DFT results

compound  system  theory  remark  C_Q (e²qQ/h) of ¹⁷O [MHz]
amorphous InGaZnO4 (cooled at 270 K/ps)  O atom (bonded to 1 In, 1 Ga and 2 Zn; 3.14 Å from the defect) at an O vacancy holding two H (charge +2; as one H on metal and a hydroxyl; the missing O was bonded to 1 In, 1 Ga and 2 Zn; nearest metals Ga at 1.8 Å, Zn at 2.1 Å, In at 2.3 Å, Zn at 2.5 Å and Zn at 3.3 Å)  LAK on r²SCAN geometries  such values missed their lab check; a learned potential made the glass  -1.86